Simulation summary

## Al2PdY in No. 63
DFT (PBEsol) results
room-temperature resistivity: 29.7 μΩ-cm

## Hf2RuN3 in Immm
HSE06 hybrid DFT results
heat of formation: -1.13 eV per atom

## Al4Ga3InAs8 in No. 160
r2SCAN meta-GGA results
ρ_calc: 4.556 g/cm3
average nearest-neighbor distance: 2.463 Å
cell parameter a: 4.049 Å
unit-cell parameter c: 79.44 Å
mean bond length between the As site and its 4 nearest neighbours: 2.481 Å

## Al2GaBN4 in No. 156
DFT (PBEsol) results
bulk modulus B_0: 218 GPa